Computed values

Calculations on K2AgPbF8 (space group P-1) with DFT (r2SCAN) yield a conduction-band density-of-states effective mass of 5.5 m_e, an effective density of states at the conduction band edge at 300 K of 3.3e+20 cm⁻³, an energy distance to the next-lowest conduction band with the same spin orientation of 1.12 eV, an energy distance to the bottom of the conduction band of opposite spin of 1.08 eV, an effective mass (holes) of 17 m_e and a DOS effective mass m*_DOS (holes) of 8.5 m_e.
With DFT (r2SCAN), we obtain for O7 Sb1 Sc3 (space group C2221, #20) a conduction-band density-of-states effective mass of 3.2 m_e, an effective density of states at the conduction band edge at 300 K of 1.5e+20 cm⁻³, an E_CB2 − E_CB1 of 0.21 eV, an effective mass (holes) of 1.6 m_e, a DOS effective mass m*_DOS (holes) of 1.8 m_e and an effective valence band density of states (300 K) of 6e+19 cm⁻³.
Calculations on Ac1 O6 Ra2 Ta1 (space group C2/m, #12) with DFT (r2SCAN) yield a conduction-band density-of-states effective mass of 0.92 m_e, an effective density of states at the conduction band edge at 300 K of 2.2e+19 cm⁻³, an E_CB2 − E_CB1 of 1.04 eV, an effective mass (holes) of 1.8 m_e, a DOS effective mass m*_DOS (holes) of 6.2 m_e and an effective valence band density of states (300 K) of 3.9e+20 cm⁻³.
With DFT (r2SCAN), we obtain for Fr2LiGa3F12 (space group R-3m) a conduction-band density-of-states effective mass of 0.50 m_e, an effective density of states at the conduction band edge at 300 K of 8.9e+18 cm⁻³, an E_CB2 − E_CB1 of 3.32 eV, an effective mass (holes) of 11 m_e, a DOS effective mass m*_DOS (holes) of 21 m_e and an effective valence band density of states (300 K) of 2.4e+21 cm⁻³.
Calculations on Cs2RbF3 (space group Immm) with DFT (r2SCAN) yield a conduction-band density-of-states effective mass of 0.44 m_e, an effective density of states at the conduction band edge at 300 K of 7.3e+18 cm⁻³, an E_CB2 − E_CB1 of 1.12 eV, an effective mass (holes) of 2.3 m_e, a DOS effective mass m*_DOS (holes) of 6.8 m_e and an effective valence band density of states (300 K) of 4.5e+20 cm⁻³.
With r²SCAN+rVV10, we obtain for I6 Li1 Np1 (space group P-31m, #162) a conduction-band density-of-states effective mass of 2.2 m_e, an effective density of states at the conduction band edge at 300 K of 8.1e+19 cm⁻³, an energy distance to the next-lowest conduction band with the same spin orientation of 0.06 eV, an effective mass (holes) of 2.8 m_e, a DOS effective mass m*_DOS (holes) of 3.6 m_e and an effective valence band density of states (300 K) of 1.7e+20 cm⁻³.
With r²SCAN+U, we obtain for KMn6(P3O10)(P2O7)2 (space group P21/m) a conduction-band density-of-states effective mass of 0.49 m_e, an effective density of states at the conduction band edge at 300 K of 8.6e+18 cm⁻³, an energy distance to the next-lowest conduction band with the same spin orientation of 0.05 eV, an effective mass (holes) of 38 m_e, a DOS effective mass m*_DOS (holes) of 14 m_e and an effective valence band density of states (300 K) of 1.3e+21 cm⁻³.
Calculations on Pb2MnUO6 (space group C2/m) with r²SCAN+U yield a conduction-band density-of-states effective mass of 13 m_e, an effective density of states at the conduction band edge at 300 K of 1.1e+21 cm⁻³, an energy distance to the next-lowest conduction band with the same spin orientation of 0.49 eV, an energy distance to the bottom of the conduction band of opposite spin of 0.13 eV, an effective mass (holes) of 2.2 m_e and a DOS effective mass m*_DOS (holes) of 2.5 m_e.